First-principles data

At the r2SCAN meta-GGA level, Hf2Nb2CN3 (space group Pmmm) shows an incompressibility of 290 GPa.
According to SevenNet-0 (machine-learned potential), LiSnBi (space group R-3m) has an incompressibility of 32 GPa.
At the GGA-PBEsol level, LaAg4In (space group Cmmm) shows an incompressibility of 89 GPa.
At the GGA-PBEsol level, Zr2Ir3Cd2 (space group R-3m) shows an incompressibility of 154 GPa.